WC run on Cd3PbS2Te2 [R3m] finished: formation energy from the elements = -0.36 eV per atom
DFT-PBEsol run on Y3Cu4Ge4 [Immm] finished: formation energy from the elements = -0.70 eV per atom
DFT (r2SCAN) run on In₂BiTe [R3̄m, rhombohedral] finished: formation energy from the elements = -0.18 eV per atom
DFT (r2SCAN) run on Sc₆TeO₄ [C2/m, monoclinic] finished: formation energy from the elements = -2.32 eV per atom
hybrid DFT (HSE06) run on Mn₄NiIr₃ [I4/mmm, tetragonal] (remark: doubtful: it includes the strain energy of another functional's geometry) finished: formation energy from the elements = -0.34 eV per atom
DFT-PBEsol run on Ba3Hf2Se7 [I4/mmm] finished: formation energy from the elements = -1.70 eV per atom
hybrid DFT (HSE06) run on NaAlSe2 [P-3m1] finished: formation energy from the elements = -1.14 eV per atom
DFT (r2SCAN) run on Ta6NiAl [Pm-3] finished: formation energy from the elements = -0.09 eV per atom
rVV10 run on TcOF₄ [C2/c, monoclinic] (remark: doubtful: two programs disagree under rVV10) finished: formation energy from the elements = -2.03 eV per atom
vdW-DF-cx run on WSn₂S₅Se [Cm, monoclinic] (remark: doubtful: it includes the strain energy of another functional's geometry) finished: formation energy from the elements = -0.53 eV per atom
DFT (r2SCAN) run on Cd₂Mg₃Te₅ [I4̄m2, tetragonal] finished: formation energy from the elements = -0.86 eV per atom
SOGGA11 run on Ti₅Sn [Cmmm, orthorhombic] finished: formation energy from the elements = -0.24 eV per atom